Simulation summary

Ba₂F₂O in Ibam by DFT-r2SCAN => field gradient Vzz (Ba) 13.4 ×10²¹ V/m², field gradient's asymmetry (Ba) 0.93, quadrupole coupling size (Ba) 76.3 MHz, highest NQR line (Ba) 43.3 MHz, field gradient Vzz (O) -1.91 ×10²¹ V/m², field gradient's asymmetry (O) 0.88
TiCoGe in P-62m by DFT-r2SCAN => field gradient Vzz (Ti) 1.18 ×10²¹ V/m², field gradient's asymmetry (Ti) 0.58, quadrupole coupling size (Ti) 7.04 MHz, highest NQR line (Ti) 1.45 MHz, field gradient Vzz (Ge) 5.81 ×10²¹ V/m², field gradient's asymmetry (Ge) 0.64
Fe-Ir-Pt compound Fe₂IrPt₆ in Fmmm by DFT-r2SCAN => field gradient Vzz (Fe) 0.86 ×10²¹ V/m², field gradient's asymmetry (Fe) 0.78
tantalum vanadium carbide (TaV₃C₂) in Imma by DFT-r2SCAN => field gradient Vzz (Ta) 31.1 ×10²¹ V/m², field gradient's asymmetry (Ta) 0.95, quadrupole coupling size (Ta) 2386 MHz, highest NQR line (Ta) 462 MHz